Calculated properties

According to HSE, SrY2H8 (space group P4/mmm) has a calculated smallest direct gap of 0.363 eV and a hole mass (harmonic mean over directions) of 0.291 m_e. According to PET-MAD-S 1.6 (machine-learned potential), SnTi2N (space group P63/mmc) has an elastic constant C44 of 75.45 GPa, a Poisson's ratio (Hill average) of 0.283, a longitudinal speed of sound in a polycrystal of 5.750 km/s, a transverse speed of sound in a polycrystal of 3.163 km/s and an elastic Debye temperature of 431.0 K. At the vdW-DF-cx level, Ca3PbSe4 (space group P4/mmm) shows a mean electron mass of 0.16 electron masses. At the GGA-PBEsol level, ScInSe2 (space group P-3m1) shows an elastic constant C44 of 18.26 GPa, a Poisson's ratio (Hill average) of 0.295, a longitudinal speed of sound in a polycrystal of 3.759 km/s, a transverse speed of sound in a polycrystal of 2.026 km/s and an elastic Debye temperature of 231.5 K. According to r2SCAN-L, ZnSiCl6 (space group R-3) has a calculated smallest direct gap of 2.658 eV. According to GGA-PBEsol, Ca2RuCoSn4 (space group Amm2) (+0.5% biaxial strain in the (001) plane) has a calculated band gap of 0.00 eV. At the HSE level, In3AlRh2Cu2Fe4Hf4 (space group Fmm2) (-0.5% isotropic strain within the (001) plane) shows a calculated band gap of 0.00 eV. According to LDA, Ga2ZnCu (space group Cmcm) has a density of states within about 0.2 eV of the Fermi level of 0.255 states/eV per atom. According to AK13, tantalum diarsenide (TaAs2) (space group C2/m) (shear strain of +2.25% between the [010] and [001] directions) has a reflectance at 589 nm of 47.67 %, a refractive index at 589 nm of 4.700, an extinction coefficient at 589 nm of 1.854, a refractive index at 193 nm of 1.710 and an extinction coefficient at 193 nm of 2.764. At the r²SCAN level, Sn5STe4 (space group Imm2) (+1.5% isotropic strain within the (100) plane) shows a volume of 32.4 Å³ per atom. According to r²SCAN, HgCd3Se4 (space group R3m) has an elastic Debye temperature of 170.2 K. According to PBEsol+D3(BJ), β-copper(I) aluminate (remark: doubtful: it includes the strain energy of another functional's geometry) has an energy of formation of -1.84 eV per atom. According to HSE, ε-bismuth trioxide (space group Pccn) has an onset of strong absorption (10 per μm) of 4.127 eV, a reflectance at 589 nm of 15.84 %, a refractive index at 589 nm of 2.322, an extinction coefficient at 589 nm of 0.000, a refractive index at 193 nm of 2.463 and an extinction coefficient at 193 nm of 1.532. Experiment gives Bi2O3 (monoclinic, P21/c) a refractive index of 2.45 (at 589 nm, only one index listed). At the GGA-PBEsol level, Cu3Pt4Mn (space group Pmmm) (remark: without LO-TO splitting) shows a top optical phonon of 237 cm⁻¹. At the GGA-PBEsol level, WCaSe4 (space group I41/a) shows a volume of 26.9 Å³ per atom. At the HISS level, W3TaS4Se4 (space group Imm2) (-0.8% isotropic strain within the (010) plane) shows a density of states within about 0.4 eV of the Fermi level of 0.207 states/eV per atom. At the RPA@PBEsol level, Co4Au (space group I4/m) (spins ferromagnetic) (remark: doubtful: it includes the strain energy of another functional's geometry) shows an energy of formation of 0.10 eV per atom. According to r²SCAN, CuAg2NiO4 (space group P2/m) (-1% isotropic strain within the (001) plane) has a volume of 11.3 Å³ per atom. At the PET-MAD-S 1.6+D3(BJ) (machine-learned potential) level, AuAgI4 (space group C2/m) shows an energy of formation of -0.35 eV per atom. At the PET-OMat-S (machine-learned potential) level, Sn3Co2 (space group R-3c) (remark: without LO-TO splitting) shows a top optical phonon of 232 cm⁻¹. At the r²SCAN level, TiAg2SSe2 (space group Cmc21) shows a volume of 23.9 Å³ per atom. At the r2SCAN+D3(BJ) level, Mo2Ti2SSe7 (space group P3m1) shows a density of states within about 0.4 eV of the Fermi level of 0.255 states/eV per atom. According to r²SCAN, ZnMn3Ca4 (space group Pmm2) (at a pressure of 4.5 GPa) has a longest distance from Zn to its first shell of neighbours of 2.639 Å and a change in volume of -12.54 %. According to r²SCAN, Zr6Sc2AsP3 (space group Amm2) has a volume of 18.9 Å³ per atom.